First-principles data

## Na2K2SiSe4 in #72
r2SCAN+rVV10 results
magnetic moment per atom: 0.00 Bohr magnetons per atom

## NbCs2OBr5 in #107
r2SCANh results
magnetic moment per atom: 0.00 Bohr magnetons per atom

## IrRh3Tm4H6 in #229
r2SCAN meta-GGA results
remark: 4f moments left out
magnetic moment per atom: 0.00 Bohr magnetons per atom

## HgCu2SiS4 in #121
HSEsol results
theoretical band gap: 1.69 eV

## RbAlF4 in Pmmn
r2SCAN meta-GGA results
D_calc: 3.83 g/cm³
energy above the convex hull of competing phases: -20 meV/atom
cohesive energy per atom: 4.96 eV/atom

## InPd2Sr2H4 in #71, no spin
r2SCAN meta-GGA results
volume: 16.2 A^3/atom

## NaLaCoWO6 in P21
r2SCAN+U results
E_form: -2.53 eV/atom

## Ba3Fe4O8Br2 in R-3
DFT (PBE) results
highest magnetic moment on any atom: 3.17 μB
saturation magnetization: 0.00 T
energy advantage of parallel spin alignment over the best alternative arrangement: -649 meV per magnetic atom

## VIrO4 in #63
r2SCAN meta-GGA results
volume: 12.3 A^3/atom

## MnSr2O3F in #129
r2SCAN meta-GGA results
D_calc: 5.14 g/cm³
energy above the convex hull of competing phases: 30 meV/atom
cohesive energy per atom: 5.33 eV/atom

## MoIrSi in Pnma, no spin
r2SCAN meta-GGA results
K_0: 276 GPa

## MnNiLiF6 in #102
r2SCAN+U results
E_form: -2.71 eV/atom

## Tl2Sr2Se3 in R-3m
DFT (PBE) results
D_calc: 5.88 g/cm³
energy above the convex hull of competing phases: -3 meV/atom
cohesive energy per atom: 3.50 eV/atom

## Mg2O3H3Cl in #6
r2SCAN+rVV10 results
D_calc: 2.53 g/cm³
energy above the convex hull of competing phases: 58 meV/atom
cohesive energy per atom: 4.22 eV/atom

## Mn2BaS3 in #63
r2SCAN meta-GGA results
E_form: -1.53 eV/atom

## La2O2(CN2) in P-3m1
r2SCAN meta-GGA results
magnetic moment per atom: 0.00 Bohr magnetons per atom

## Al2SrTe4 in #97
r2SCANh results
volume: 33.7 A^3/atom

## Li3P7 in R3m
HSE06 hybrid DFT results
theoretical lowest direct bandgap: 2.86 eV

## Co2Cs2O5 in #15
r2SCAN+U results
volume: 18.6 A^3/atom

## Sn2Cu2Ca in #129
r2SCAN meta-GGA results
volume: 21.0 A^3/atom

## HfBa2GeO6 in #225
HSE06 hybrid DFT results
theoretical band gap: 5.83 eV

## ordered Cs0.75Li1.25MoO4 in #146
r2SCAN meta-GGA results
magnetic moment per atom: 0.00 Bohr magnetons per atom

## La2C in P-3m1
r2SCAN+rVV10 results
D_calc: 5.88 g/cm³
cohesive energy per atom: 5.61 eV/atom
N(E_F): 0.552 per eV per atom

## CuSi2BN4 in I-42m
r2SCAN meta-GGA results
D_calc: 4.57 g/cm³
energy above the convex hull of competing phases: 230 meV/atom
cohesive energy per atom: 5.69 eV/atom

## Cr2LiO4 in #26
r2SCAN+U results
energy advantage of parallel spin alignment over the best alternative arrangement: 26 meV per magnetic atom

## Ti3CoS6 in #163
r2SCAN meta-GGA results
volume: 17.1 A^3/atom

## NiSO4·H2O in #15
r2SCAN+rVV10 results
E_form: -1.37 eV/atom

## Ca2Cs3Br4Cl3 in #139
r2SCAN0 results
magnetic moment per atom: 0.00 Bohr magnetons per atom

## AuAgRb2Br6 in #12
HSEsol results
E_form: -0.97 eV/atom

## Y7Rh3 in P63mc
DFT (PBE) results
E_form: -0.60 eV/atom

## Hg in P63/mmc
r2SCAN meta-GGA results
magnetic moment per atom: 0.00 Bohr magnetons per atom

## Sc2CaF8 in #21
HSE06 hybrid DFT results
magnetic moment per atom: 0.00 Bohr magnetons per atom